## Pb2NbZrO6 in P4/mmm, No. 123
GGA-PBE results
length of lattice vector a: 4.136 Å
c-axis length: 8.278 Å
density: 8.145 g/cm³
mean nearest-neighbor separation: 2.223 Å
minimum first-shell distance around O: 2.014 Å
longest O bond length in the first coordination shell: 2.125 Å

## Ga2AlSb3 in I-4m2, No. 119
GGA-PBEsol results
length of lattice vector a: 4.344 Å
c-axis length: 18.34 Å
density: 5.102 g/cm³
mean nearest-neighbor separation: 2.653 Å

## Fe2GeSi in P21, at 4.5 GPa
GGA-PBE results
length of lattice vector a: 4.531 Å
b: 4.530 Å
c-axis length: 4.538 Å
density: 7.574 g/cm³
mean nearest-neighbor separation: 2.314 Å
minimum first-shell distance around Fe: 2.289 Å

## senarmontite (antimony(III) oxide)
r2SCAN+D3(BJ) results
length of lattice vector a: 11.06 Å
density: 5.728 g/cm³
mean nearest-neighbor separation: 1.987 Å
minimum first-shell distance around Sb: 1.987 Å
longest Sb bond length in the first coordination shell: 1.987 Å
expt.: a = 11.16 Å (D6_1 (cubic), diffraction), density = 5.5 g/cm³ (senarmontite, single crystal)

## B1 lead selenide
r²SCAN results
length of lattice vector a: 6.179 Å
density: 8.057 g/cm³
mean nearest-neighbor separation: 3.090 Å
expt.: a = 6.124 Å (halite, 298 K), density = 8.15 g/cm³ (cubic)

## Nb2Mo2Se5Te3 in Pm
PBE+D3(BJ) results
length of lattice vector a: 5.944 Å
b: 3.422 Å
c-axis length: 13.02 Å
density: 7.242 g/cm³
mean nearest-neighbor separation: 2.607 Å
interaxial angle β in the conventional cell: 90.23 deg

## Ta3NbC4 in Cmmm, -3% uniaxial strain along [010]
GGA-PBE results
length of lattice vector a: 6.362 Å
b: 8.680 Å
c-axis length: 3.186 Å
density: 12.91 g/cm³
mean nearest-neighbor separation: 2.168 Å
minimum first-shell distance around C: 2.164 Å

## FePtNi2 in Pmma, No. 51, under uniaxial strain of -2.4% in the [100] direction
GGA-PBEsol results
length of lattice vector a: 5.109 Å
b: 3.592 Å
c-axis length: 5.162 Å
density: 12.91 g/cm³
mean nearest-neighbor separation: 2.461 Å
minimum first-shell distance around Fe: 2.396 Å

## Ta2NbSi6 in C222, +1.5% biaxial strain in the (001) plane
r²SCAN results
length of lattice vector a: 4.857 Å
b: 8.414 Å
c-axis length: 6.531 Å
density: 7.755 g/cm³
mean nearest-neighbor separation: 2.569 Å
minimum first-shell distance around Ta: 2.608 Å

## B1 scandium nitride
GGA-PBE results
length of lattice vector a: 4.510 Å
density: 4.269 g/cm³
mean nearest-neighbor separation: 2.255 Å
shortest Sc nearest-neighbor distance: 2.255 Å
expt.: a = 4.502 Å (rocksalt), density = 4.21 g/cm³ (cubic, theoretical density)

## AuVO2 in R-3m, No. 166, under uniaxial strain of +0.75% in the [0001] direction
PBE+D3(BJ) results
length of lattice vector a: 2.812 Å
density: 8.668 g/cm³
mean nearest-neighbor separation: 2.151 Å
minimum first-shell distance around O: 1.931 Å
longest O bond length in the first coordination shell: 1.931 Å
average lateral strain: -0.028 %

## Cs2CuF6 in Fm-3m, No. 225, under uniaxial strain of -1% in the [111] direction
GGA-PBE results
length of lattice vector a: 9.109 Å
density: 3.896 g/cm³
mean nearest-neighbor separation: 2.174 Å
minimum first-shell distance around Cs: 3.229 Å
longest Cs bond length in the first coordination shell: 3.259 Å
average lateral strain: 0.318 %
expt.: unstrained Cs2CuF6 (K2PtCl6 type, Fm-3m): a = 8.876 Å